DFT results

formula & space group & system & method & remark & result \\
\hline
N$_2$ adsorbate on a hydroxylated Y$_2$O$_3$(111) surface (bixbyite structure) with a bridging OH coverage of 3.1 per nm² & - & undissociated, 0.52 molecules/nm² & rev-vdW-DF2//r2SCAN+rVV10 & not checked against measurements & adsorption energy (negative if bound) -0.22 eV \\
O adatom on GaN(0001) with 0.75 ML NH$_2$ and 0.25 ML NH$_3$ (per top-layer Ga atom) & - & adsorbate surface density 0.95 × 10¹⁸ m⁻² & HSE06-D3//r2SCAN+rVV10 & not checked against measurements; the slab has an unscreened polarization field & adsorption energy (negative if bound) -2.75 eV; adsorption energy (against half a free O2 molecule) -0.04 eV \\
reaction [Cu(H$_2$O)$_4$]⁺ + NO$_3$⁻ ⇌ [Cu(NO$_3$)(H$_2$O)$_3$] + H$_2$O in water & - & ligand, in any protonation state: nitrate & ωB97M-V/SMD//B3LYP-D4 with 12 explicit outer waters & this method missed its lab check; the method's mean absolute error on like measurements is 1.8 log units & log10 of the binding constant at 25 °C 0.1; standard Gibbs energy of reaction at 25 °C -0.5 kJ/mol \\
Mo(110), with half a layer of O in threefold hollows (2×1) & - & surface Mo atom (bonded to 2 O and 10 Mo, and to S of the adsorbate; 1.0 Å below the adsorbate-free surface's top heavy atom) beside intact adsorbed EtSH, coverage 0.89 per nm² & r2SCAN on r2SCAN+rVV10 geometries & at best metastable, as a reacted form is lower & Bader charge of Mo (ground state) 0.71 e; Bader charge of Mo (with the core hole, counting its charge) 0.25 e \\
the reaction SiI2CH2CHCH2* → SiICH2CHCH2* + I* on Ni-terminated δ-Ni2Si(100) (axes b < a < c) & - & - & r2SCAN+rVV10//rev-vdW-DF2 & not checked against measurements & reaction energy (each species adsorbed separately) -0.31 eV \\
centrosymmetric orthorhombic HfO$_2$ (space group Pbcn) with 6.25% of the cations replaced by Sn and 3.12% of the O sites left vacant without charge compensation & - & stress-free, Hf$_{30}$Sn$_2$O$_{62}$ SQS supercell, one configuration & DFT (r2SCAN) & not checked against measurements & shortest edge of the pseudocubic cell 4.905 Å; middle edge of the pseudocubic cell 5.218 Å; longest edge of the pseudocubic cell 5.729 Å \\
appearance of Re⁺ from gas-phase ReF under electron impact (co-products: F + 2 e⁻) & - & - & PBE0-D3(BJ)//ωB97X-D3(BJ) & not checked against measurements; includes a large, rough spin-orbit shift; a ground state's spin is unsure & thermochemical threshold energy at 0 K 11.97 eV \\
Cd-doped polar orthorhombic Hf$_{0.5}$Zr$_{0.5}$O$_2$ (Pca2₁) with Cd on 3.12% of cation sites and charge-compensating vacancies on 1.56% of O sites & - & stress-free, Zr$_{16}$Hf$_{15}$CdO$_{63}$ SQS supercell, one configuration & DFT (PBEsol) & not checked against measurements & calculated band gap (counting any defect levels) 3.18 eV \\
monoclinic (P21/c) ZrO2 with Ge on 3.12% of the cation sites & - & stress-free, one quasi-random Zr31GeO64 cell & DFT (PBEsol) & not checked against measurements & energy relative to the polar Pca21 phase -49.3 meV per formula unit \\
4H-CSi & P6$_3$mc & F–N complex (F$_{\mathrm{C}}$–N$_{\mathrm{C}}$), 4H stacking, Q = 0 e, at C positions with 4-fold (1.89 Å) and 4-fold (1.88–1.90 Å) Si coordination & DFT (r2SCAN) & such values missed their lab check & initial-state C 1s binding-energy shift from the perfect crystal (one atom 2.5 Å from the defect's centre) -0.01 eV; initial-state C 1s binding-energy shift from the perfect crystal (one atom 2.8 Å from the defect's centre) -0.20 eV; initial-state C 1s binding-energy shift from the perfect crystal (one atom 2.9 Å from the defect's centre) 0.28 eV; initial-state C 1s binding-energy shift from the perfect crystal (one atom 3.2 Å from the defect's centre) 0.25 eV; initial-state C 1s binding-energy shift from the perfect crystal (one atom 3.6 Å from the defect's centre) 0.31 eV; initial-state C 1s binding-energy shift from the perfect crystal (one atom 3.9 Å from the defect's centre) -0.12 eV \\
the aqueous cleavage of the Si-Si bond of Si(SiH3)2(OH)-SiH3 (a cluster model of silicon) by F⁻ & - & no further explicit waters, etchant at 1 mol/L, associative path & r2SCAN-D4/SMD//B3LYP-D4 & this method missed its lab check; the change with temperature is unreliable; with so few waters the separated reactants lie too high, so the etchant seems too reactive & log10 of the Eyring rate per bond in s⁻¹ (80 °C, 1 mol/L of etchant) 8.3 \\
gas-phase reaction AsCl3 + H2O → AsCl2(OH) + HCl & - & - & CCSD(T)//PBE0-D3(BJ) & not checked against measurements; the barrier from the reactants' complex may be much higher & activation enthalpy at 298 K (one step, from separated reactants) 70.6 kJ/mol \\
dried a-SiO$_2$ with strained, exposed Si atoms and 1.4 free OH groups per nm² & - & Cl atom (bonded to Al; one of 3 alike) of intact adsorbed AlCl3, adsorbed at a surface density of 0.69 × 10¹⁴ per cm² & HSE06 ΔSCF on r2SCAN+rVV10 geometries & its lab check passed, but had no case like this; one small patch, and a learned potential made the glass; the surface is metastable, as it has a lower form; at best metastable, as a reacted form is lower & core-level Cl 2p3/2 binding energy (from the vacuum level of the adsorbate-free surface, calibrated to one measured line) 204.52 eV \\
amorphous In-Ga-Zn oxide (In:Ga:Zn = 4:1:1) & - & O atom (neighbours Zn at 1.97 Å (which has 4 O), Zn at 2.08 Å (5 O), In at 2.12 Å (5 O), In at 2.21 Å (6 O)), defect-free, quenched sample 4 & LAK ΔSCF on r2SCAN geometries & not checked against measurements; a learned potential made the glass & core-level O 1s binding-energy shift (relative to its element's mean in the defect-free film) -0.21 eV \\
amorphous In-Ga oxide (In:Ga = 3:1) & - & O atom (bonded to 2 In and 1 Ga; 3.44 Å from the defect) (the lower in shift of 2 such) at an O vacancy (charge 0; the missing O was bonded to 1 In and 2 Ga; nearest metals Ga at 2.0 Å, In at 2.0 Å, Ga at 2.7 Å, Ga at 3.2 Å and In at 3.5 Å) & DFT (r2SCAN) & not checked against measurements; a learned potential made the glass; with the core hole its sign may differ & initial-state O 1s binding-energy shift (relative to its element's mean in the defect-free film) -0.46 eV; initial-state O 1s binding-energy shift (relative to the same atom without the defect) -0.22 eV \\
gas-phase reaction Hf(NMe2)3(OEt) → Hf(NMe2)3(OH) + C2H4 & - & - & ωB97M(2)//PBE0-D3(BJ) & not checked against measurements & reaction enthalpy at 298 K 65.4 kJ/mol \\
CNH(a) → NH(a) + C(a), NiSi(111), Ni/Si termination & - & - & r2SCAN+rVV10//rev-vdW-DF2 & not checked against measurements; the surface itself rearranges & reaction energy (each species adsorbed separately) -0.62 eV \\
Ge–Si scission in SiGe by F⁻(aq) with NH$_4$⁺(aq) (cluster model: Ge(SiH$_3$)(OH)$_2$-SiH$_3$) & - & extra explicit H2O: 3, etchant: 1 mol/L, preassociated, mechanism: associative & ωB97M-V/SMD//B3LYP-D4 & this method missed its lab check & Gibbs energy of the reactant complex relative to the separated reactants (25 °C) 16.8 kJ/mol; Gibbs energy of the first transition state relative to the separated reactants (Ge-F forms, 25 °C) 31.7 kJ/mol; Gibbs energy of the first intermediate relative to the separated reactants (adduct, 25 °C) 25.5 kJ/mol; Gibbs energy of the second transition state relative to the separated reactants (Ge-Si breaks, 25 °C) 126.0 kJ/mol; Gibbs energy of the second intermediate relative to the separated reactants (with the bond broken and a new group on the center, 25 °C) 120.2 kJ/mol; Gibbs energy of the third transition state relative to the separated reactants (2 H transfers, 25 °C) 135.8 kJ/mol \\
the reaction Ir(cyclo[CH2CHCHCHCHCH])(MeCp)* → Ir(MeCp)* + cyclo[CH2CHCHCHCHCH]* on Ir(211) & - & - & RPBE//rev-vdW-DF2 & a pose with a barely broken bond is lower; an earlier saddle may be higher; the top lies below the separated reactants or products & activation barrier from the adsorbed reactant -0.06 eV \\
HCHO on clean Ru(0001) & - & undissociated, 0.99 molecules/nm² & r2SCAN+rVV10 & - & deformation energy of the surface 0.11 eV; deformation energy of the adsorbate 1.94 eV; interaction energy of the deformed adsorbate and surface -3.64 eV; nonlocal dispersion term of the adsorption energy -0.26 eV; zero-point energy change on adsorption 0.07 eV; highest harmonic wavenumber of the adsorbate 3039 cm-1 \\
gas-phase ion-pair formation e⁻ + SiMe3I → SiMe3⁺ + I⁻ + e⁻ & - & - & CCSD(T)//ωB97X-D3(BJ) & not checked against measurements & thermochemical threshold energy at 0 K 6.79 eV \\
OH/H-terminated Si$_{0.5}$Ge$_{0.5}$(100) (OH on Si and H on Ge in each dimer, alternating sides of the row) & - & etch step (*Ge)(*GeH)(*Si)Si(OH) + HF(g) + HF(g) → (*GeH)(*Si)SiF(OH) + *GeH + HF(g) (HF breaking the Si-Ge back bond, with a second HF as the proton's relay), scission of the 2.39 Å bond at the Si center initially coordinated by one O (1.66 Å), one Si (2.36 Å) and two Ge (2.39, 2.47 Å), 1.22 nm² cell & r2SCAN+rVV10 & one random arrangement of the alloy & Si-F distance at the transition state (a bond that the reaction forms) 3.60 Å; F-H distance at the transition state (a bond that the reaction forms) 1.35 Å; Ge-H distance at the transition state (a bond that the reaction forms) 1.75 Å; F-H distance at the transition state (a bond that the reaction breaks, shorter of two) 1.00 Å; F-H distance at the transition state (a bond that the reaction breaks, longer of two) 1.49 Å; Si-Ge distance at the transition state (a bond that the reaction breaks) 2.72 Å \\
Al-doped polar orthorhombic Hf$_{0.5}$Zr$_{0.5}$O$_2$ (Pca2₁) with Al on 12.5% of cation sites and charge-compensating vacancies on 3.12% of O sites & - & (001) film, 0% biaxial strain, Hf$_{14}$Zr$_{14}$Al$_4$O$_{62}$ SQS cell, single domain, axis 1 = long axis, axis 3 ∥ P (fluorite reference) & r2SCAN+rVV10 & not checked against measurements; a more distorted form of the stress-free polar phase is lower; linear only in small strains & elastic constant C11 311 GPa; elastic constant C22 362 GPa; elastic constant C33 342 GPa; elastic constant C23 106 GPa; elastic constant C13 95 GPa; elastic constant C12 125 GPa \\
TiN(100) (bare) versus OH-terminated a-SiO$_2$ at 4.1 per nm² & - & initial uptake of MoOCl4 after the inhibitor butylphosphonic acid (100 Pa; a full layer wherever it stays), precursor gas at 10 Pa & transition-state theory on rev-vdW-DF2//r2SCAN+rVV10 (no better than guessing on published processes) & this method missed its lab check on sticking probabilities; first steps on ideal surfaces, not a film's selectivity; one patch of a glass that a learned potential made; the slab has a lower form; this approach missed its lab check on selectivity; uptake on SiO2 is rough; uptake on TiN(100) is rough & log10 of the uptake rate on TiN(100) over that on SiO2 (250 °C) -49.1; log10 of the uptake rate on TiN(100) over that on SiO2 (400 °C) -38.6; log10 of the uptake rate on TiN(100) over that on SiO2 (550 °C) -31.9 \\